DFT results

| formula | symmetry | case | method | remark | result |
|---|---|---|---|---|---|
| VCo2NiSi5 | P3m1 | - | DFT (PBEsol) | - | density of electronic states g(E) within roughly 0.2 eV on either side of the Fermi level 0.251 states/eV per atom; Hill-averaged shear modulus G_H 80.27 GPa; VRH Young's modulus 211.1 GPa; stiffness matrix element C11 312.7 GPa; stiffness matrix element C12 127.2 GPa; stiffness matrix element C13 133.0 GPa |
| MoRh2Co | No. 139 | (100) slab, film thickness 7.5 Å | r2SCAN meta-GGA | - | density of electronic states g(E) within roughly 0.2 eV on either side of the Fermi level 1.065 states/eV per atom; spin polarization ratio near the Fermi energy -3.61 %; largest local magnetic moment (spin contribution) 2.117 μB |
| Fe5Ni | No. 12 | - | r2SCAN meta-GGA | not the ground state | density of electronic states g(E) within roughly 0.2 eV on either side of the Fermi level 0.736 states/eV per atom; spin polarization ratio near the Fermi energy -65.51 %; largest local magnetic moment (spin contribution) 2.622 μB |
| TiTa6Nb2 | No. 164 | (10-10) slab, film thickness 8.0 Å | optB88-vdW | - | density of electronic states g(E) within roughly 0.2 eV on either side of the Fermi level 1.439 states/eV per atom |
| CrB-type YGe | Cmcm | (110) surface, 7.9 Å film | DFT (PBEsol) | - | density of electronic states g(E) within roughly 0.2 eV on either side of the Fermi level 0.830 states/eV per atom |
| Pd2CuSn4 | No. 166 | - | SOGGA | - | density of electronic states g(E) within roughly 0.2 eV on either side of the Fermi level 0.373 states/eV per atom |
| Zr3NiCu2Al3 | P-62m | (10-10) surface, 22.5 Å film | HSE06 hybrid DFT | - | density of electronic states g(E) within roughly 0.2 eV on either side of the Fermi level 0.338 states/eV per atom |
| Y2HfN3 | No. 164 | (10-10) slab, film thickness 8.6 Å | r2SCAN+SOC | - | density of electronic states g(E) within roughly 0.2 eV on either side of the Fermi level 0.296 states/eV per atom |
| Sc7Ge2Te2 | Imm2 | (010) surface, 13.7 Å film | HSE06 hybrid DFT | - | density of electronic states g(E) within roughly 0.2 eV on either side of the Fermi level 0.631 states/eV per atom |
| CoNi5 | P4/mmm | - | r2SCAN+SOC | - | density of electronic states g(E) within roughly 0.2 eV on either side of the Fermi level 1.070 states/eV per atom; largest local magnetic moment (spin contribution) 1.916 μB; largest magnitude of the atomic orbital moment μ_L 0.068 μB |
| ordered Ba0.75Sr0.25 | No. 12 | (100) slab, film thickness 15.3 Å | vdW-DF | - | density of electronic states g(E) within roughly 0.2 eV on either side of the Fermi level 1.152 states/eV per atom |
| InBi | - | slab cut parallel to the (010) plane, slab thickness of about 8 Å, indexed in the ordered cell, In atoms nearest the surface replaced with Tl | WC | doubtful | density of electronic states g(E) within roughly 0.2 eV on either side of the Fermi level 0.597 states/eV per atom |
| MoRuAl | No. 107 | - | DFT (PBEsol) | - | density of electronic states g(E) within roughly 0.2 eV on either side of the Fermi level 0.512 states/eV per atom; mean carrier speed at the Fermi energy 4.413 10⁵ m/s; Hill-averaged shear modulus G_H 124.6 GPa; VRH Young's modulus 317.1 GPa; stiffness matrix element C11 390.7 GPa; stiffness matrix element C12 129.2 GPa |
| CaPtGe | P21/c | (001) surface, 13.9 Å film | r2SCAN meta-GGA | - | density of electronic states g(E) within roughly 0.2 eV on either side of the Fermi level 0.488 states/eV per atom |
| TaRuGe | No. 187 | (11-20) slab, film thickness 4.3 Å | r2SCAN meta-GGA | doubtful | density of electronic states g(E) within roughly 0.2 eV on either side of the Fermi level 0.995 states/eV per atom |
| Au2SnSb | No. 160 | (11-20) slab, film thickness 8.3 Å | DFT (PBEsol) | - | density of electronic states g(E) within roughly 0.2 eV on either side of the Fermi level 0.460 states/eV per atom |
| Si2CGe | C2/m | - | r2SCAN meta-GGA | - | density of electronic states g(E) within roughly 0.2 eV on either side of the Fermi level 0.101 states/eV per atom |
| BaNiZnAs2 | No. 119 | (100) slab, film thickness 6.1 Å | vdW-DF | - | density of electronic states g(E) within roughly 0.2 eV on either side of the Fermi level 0.744 states/eV per atom |
| PdAuSn | No. 107 | (110) slab, film thickness 7.5 Å | HSE06 hybrid DFT | - | density of electronic states g(E) within roughly 0.2 eV on either side of the Fermi level 0.342 states/eV per atom |
| Sr2CaAu2 | No. 127 | (100) slab, film thickness 12.1 Å | r2SCAN meta-GGA | - | density of electronic states g(E) within roughly 0.2 eV on either side of the Fermi level 0.601 states/eV per atom |
| Sr2PtZn | No. 11 | (010) slab, film thickness 6.6 Å | r2SCAN+SOC | - | density of electronic states g(E) within roughly 0.2 eV on either side of the Fermi level 0.459 states/eV per atom |
| MgTiZn2 | - | slab cut parallel to the (110) plane, thickness: approx. 9 Å | HSE06 hybrid DFT | - | density of electronic states g(E) within roughly 0.2 eV on either side of the Fermi level 0.409 states/eV per atom |
| Cr6Rh5Pt | No. 71 | (001) slab, film thickness 5.6 Å | r2SCAN meta-GGA | - | density of electronic states g(E) within roughly 0.2 eV on either side of the Fermi level 1.166 states/eV per atom; spin polarization ratio near the Fermi energy 41.40 %; largest local magnetic moment (spin contribution) 3.450 μB |
| AgCu9 | No. 123 | (110) slab, film thickness 5.5 Å | DFT (PBEsol) | doubtful | density of electronic states g(E) within roughly 0.2 eV on either side of the Fermi level 0.310 states/eV per atom |